Calculated properties

* AgHfTa in P4/nmm, No. 129: PET-OMAD-S (machine-learned potential) formation energy from the elements -0.08 eV atom⁻¹
* Pd4AgAu2 in C2/m: DFT-PBEsol formation energy from the elements -0.06 eV atom⁻¹
* ordered In0.625Ga0.375Se in P3m1, No. 156: rev-vdW-DF2 formation energy from the elements -0.49 eV atom⁻¹
* Mg3O6Sn2Zn in P4mm, No. 99: r2SCAN+D3(BJ) formation energy from the elements -1.94 eV atom⁻¹
* Co2NiRh in Pmm2, No. 25: DFT (LDA) formation energy from the elements 0.05 eV atom⁻¹
* Ge6Se5Te in C2/m, No. 12: DFT-r2SCAN formation energy from the elements -0.12 eV atom⁻¹
* Sb2Sc2Se3Te3 in Pm, No. 6: DFT-PBEsol (remark: doubtful: the cells may differ in a second way, such as a distortion that only some of them made, so their differences needn't come from the stated change) formation energy from the elements -0.44 eV atom⁻¹
* TiNiGe4 in F222: MACE-MPA-0 (machine-learned potential) formation energy from the elements -0.15 eV atom⁻¹
* AgAlIn4Se8 in P-42m, No. 111: DFT-PBEsol formation energy from the elements -0.51 eV atom⁻¹
* BaPtTeS6 in P-31c: MS2 (remark: doubtful: it includes the strain energy of another functional's geometry) formation energy from the elements -0.51 eV atom⁻¹
* Ca2B2SiO7 in P-421m: DFT (LDA) (remark: doubtful: it includes the strain energy of another functional's geometry) formation energy from the elements -3.19 eV atom⁻¹
* FeIr2PdTi2Tl2 in P-4m2, No. 115: DFT-r2SCAN formation energy from the elements -0.14 eV atom⁻¹
* Cr5Se4 in I4/m, No. 87: MACE-MPA-0 (machine-learned potential) formation energy from the elements -0.21 eV atom⁻¹
* Mo3S7SeV in P3m1, No. 156: SOGGA (remark: doubtful: it includes the strain energy of another functional's geometry) formation energy from the elements -0.94 eV atom⁻¹
* PuS in Pm-3m: SevenNet-0 (machine-learned potential) formation energy from the elements -1.68 eV atom⁻¹; vs experiment: PuS (Fm-3m): formation enthalpy = -105 kcal/mol (298 K)
* BaPdSb2 in Cmcm, No. 63: WC (remark: doubtful: it includes the strain energy of another functional's geometry) formation energy from the elements -0.85 eV atom⁻¹
* Pb3S3Te4Zn4 in R3m, No. 160: DFT-r2SCAN formation energy from the elements -0.50 eV atom⁻¹
* As4CsN3O6 in P6/mmm, No. 191: MACE-MPA-0 (machine-learned potential) (remark: doubtful: it includes the strain energy of another functional's geometry) formation energy from the elements -1.06 eV atom⁻¹
* LiRhSnTi in F-43m, No. 216: DFT-PBEsol formation energy from the elements -0.70 eV atom⁻¹
* Ni5Pd in P4/mmm, No. 123, spins ferromagnetic: DFT (LDA) (remark: doubtful: it includes the strain energy of another functional's geometry) formation energy from the elements 0.06 eV atom⁻¹
* BiI6InRb2 in Fm-3m, No. 225: WC formation energy from the elements -1.01 eV atom⁻¹
* BaCu2P2Zn in P-3m1, No. 164: DFT-PBEsol formation energy from the elements -0.46 eV atom⁻¹
* Fe2PdPt6 in C2/m, No. 12: DFT-PBEsol formation energy from the elements -0.14 eV atom⁻¹
* NbS in I41md: MS-PBEl formation energy from the elements -0.86 eV atom⁻¹